First-principles data

NiUO4 in Imma | r2SCAN+U | magnetization M 0.0 μB per atom
ZnCu2O4 in I41/amd | hybrid DFT (HSE06) | magnetization M 0.0 μB per atom
ZnBa3ON2 in P4/mmm | DFT (r2SCAN) | magnetization M 0.0 μB per atom
antiperovskite Mg3AsN in Pm-3m | r2SCAN+rVV10 | magnetization M 0.0 μB per atom
GaZnAg6 in P4/mmm | DFT (r2SCAN) | magnetization M 0.0 μB per atom
RuZr3O in Cmcm | DFT (LDA) | magnetization M 0.0 μB per atom
costibite (cobalt antimony sulfide) | r2SCAN+rVV10 | magnetization M 0.0 μB per atom
TlBiS2 in R-3m | r2SCAN+rVV10 | magnetization M 0.0 μB per atom
AgZn2InO4 in I-42m | DFT (r2SCAN) | magnetization M 0.0 μB per atom
Cu5Al6 in Immm | DFT (r2SCAN) | magnetization M 0.0 μB per atom
GaSi64 in P-43m | DFT (r2SCAN) | magnetization M 0.0 μB per atom
Hf3TiSn4O12 in Pm | DFT (r2SCAN) | magnetization M 0.0 μB per atom